Calculated properties

Compound  Symmetry  Method  Result
SbAsO3  P21/c  r2SCAN meta-GGA  calculated energy band gap 3.92 eV
Li2CoS2  I-4m2  r2SCAN+rVV10  average volume per atom 16.4 Å^3/atom